Simulation summary

| compound | symmetry | functional | K0 [GPa] |
|---|---|---|---|
| RuBa3O6 | P2_1/c, no. 14 | DFT (r2SCAN) | 96 |
| Ni2ZrGdAs2 | P-3m1, no. 164 | DFT (r2SCAN) | 136 |
| La2Zn5Al | Cmcm | r2SCAN+rVV10 | 71 |
| Sr2IrO3 | Immm | DFT (r2SCAN) | 121 |
| TlBiO3 | R-3 | DFT (r2SCAN) | 30 |
| Ni5GeAs | P4/mmm, no. 123 | DFT (r2SCAN) | 192 |
| InMgAgTe3 | C222_1, no. 20 | r2SCAN+rVV10 | 42 |
| Pd5B2 | C2/c | DFT (r2SCAN) | 198 |
| Ga2PtBa3 | Pnma, no. 62 | DFT (r2SCAN) | 21 |
| Ni5PrB2 | Immm, no. 71 | DFT (r2SCAN) | 176 |
| corkite (PbFe3PO14SH6) | - | r2SCAN+U | 73 |
| AgLa5Te4 | Immm, no. 71 | r2SCAN+rVV10 | 58 |
| Ba4CN4 | Pnma, no. 62 | DFT (r2SCAN) | 40 |
| AlPt4La2Si3 | P-4m2, no. 115 | DFT (r2SCAN) | 148 |
| GdLiTe2 | R-3m, no. 166 | r2SCAN+rVV10 | 36 |
| NiGa7Al24N32 | Cm | DFT (r2SCAN) | 207 |